[DFT-PBEsol] N₃Ta₂Zr [#190]: density of states within about 0.4 eV of the Fermi level = 0.252 states/eV per atom, shear modulus (Hill average) = 169.8 GPa, Young's modulus (Hill average) = 425.4 GPa, elastic constant C11 = 498.0 GPa, elastic constant C12 = 205.6 GPa, elastic constant C13 = 139.9 GPa
[N12] TaIrPtAl [R3m], on the lattice of TaIrCoAl: density of states within about 0.4 eV of the Fermi level = 0.750 states/eV per atom
[optB88-vdW] Hg₆In₃Nb₂Ta [#65], fixed TaNb₂Au₆In₃ cell: density of states within about 0.4 eV of the Fermi level = 0.631 states/eV per atom
[DFT-r2SCAN] NbPd₂Ti₃ [#123]: density of states within about 0.4 eV of the Fermi level = 1.181 states/eV per atom
[DFT (LDA)] Au₁₀CrMo [#12] (remark: doubtful): density of states within about 0.4 eV of the Fermi level = 0.625 states/eV per atom, spin polarisation near the Fermi level = 14.89 %, largest spin moment on one atom = 3.791 μB
[DFT-r2SCAN] L10 AgPd [#123], superlattice with 1/1 periodicity: density of states within about 0.4 eV of the Fermi level = 0.479 states/eV per atom, Drude plasma energy (mean over directions) = 6.889 eV, Drude plasma energy (in the basal plane) = 7.099 eV, Drude plasma energy (along c) = 6.446 eV, resistivity times mean free path, ρλ (mean over directions) = 9.724 10⁻¹⁶ Ω m², resistivity times mean free path, ρλ (in the basal plane) = 8.725 10⁻¹⁶ Ω m²
[DFT-HSE06] Zr3Sc3Ru2Pd4 [I4/mmm], +1.6% biaxial strain in the (110) plane, other dimensions held: density of states within about 0.4 eV of the Fermi level = 0.497 states/eV per atom, energy relative to the unstrained cell = 9.458 meV/atom, mean in-plane stress, positive in tension = 5.063 GPa
[DFT-PBEsol] Co₂Ni₂SnY [#65]: density of states within about 0.4 eV of the Fermi level = 1.220 states/eV per atom, spin polarisation near the Fermi level = -35.72 %, shear modulus (Hill average) = 67.90 GPa, Young's modulus (Hill average) = 176.5 GPa, highest zone-centre vibration of the computed cell = 322.7 cm⁻¹, largest spin moment on one atom = 0.830 μB
[MS0] AlRu₃TaZn [#139]: density of states within about 0.4 eV of the Fermi level = 0.599 states/eV per atom
[DFT (LDA)] Ga₂InPSb₂ [#8]: density of states within about 0.4 eV of the Fermi level = 0.101 states/eV per atom
[DFT-r2SCAN] Ba4InGa5Si2 [Imm2]: density of states within about 0.4 eV of the Fermi level = 0.484 states/eV per atom
[SCAN] V2Ir3Al [P4/mmm]: density of states within about 0.4 eV of the Fermi level = 0.720 states/eV per atom
[HISS] CuAl [Pm-3m]: density of states within about 0.4 eV of the Fermi level = 0.270 states/eV per atom, highest zone-centre vibration of the computed cell = 316.7 cm⁻¹
[DFT-PBEsol] Mo3AlCN [P-3m1]: density of states within about 0.4 eV of the Fermi level = 0.791 states/eV per atom
[r²SCAN+D4] BaCa₅Ga₂O₂ [#139]: density of states within about 0.4 eV of the Fermi level = 0.423 states/eV per atom
[DFT (LDA)] Ba₆Ca₃Mg₂Sr [#44]: density of states within about 0.4 eV of the Fermi level = 1.315 states/eV per atom